According to r²SCAN+rVV10, monoclinic CaBaBr4 (space group P2/c, No. 13) has a per-atom electron population of the occupied Ba(5p) states of 6.0, a VBM-referenced center of mass of the occupied Ba 5p partial DOS of -11.11 eV, a per-atom electron population of the occupied Br(4p) states of 5.8 and a VBM-referenced center of mass of the occupied Br 4p partial DOS of -1.20 eV.
At the r²SCAN level, hexagonal Al3Pt2Y (space group P6/mmm, No. 191) shows an average Bader charge of Y of 1.78 e, an average Bader charge of Pt of -3.33 e and an average Bader charge of Al of 1.62 e.
At the r²SCAN+rVV10 level, trigonal RuLiRbCl6 (space group P312, No. 149) shows a per-atom electron population of the occupied Rb(4p) states of 6.0, a VBM-referenced center of mass of the occupied Rb 4p partial DOS of -9.84 eV, a per-atom electron population of the occupied Ru(4d) states of 6.2, a VBM-referenced center of mass of the occupied Ru 4d partial DOS of -3.48 eV, a per-atom electron population of the occupied Cl(3p) states of 5.5 and a VBM-referenced center of mass of the occupied Cl 3p partial DOS of -2.74 eV.
According to r²SCAN+rVV10, tetragonal AcKTe4 (space group P4/nbm, No. 125) has an energy above the hull (EAH) of 10 meV per atom, a cohesive energy of the solid of 3.66 eV per atom, a theoretical density of 5.79 g/cc and a ΔH_f (incl. SOC) of -1.185 eV per atom.